DFT results

ZnAlSbS in R3m, on the lattice of CdAlSbS by HSEsol => calculated direct band gap 0.450 eV